First-principles data

Crystal; Symmetry; Theory; Average volume per atom [Å³/atom]
In₃Te₂Se₂; #166; DFT-PBEsol; 27.4
ScZn₂Ge; #123; r2SCAN+rVV10; 16.1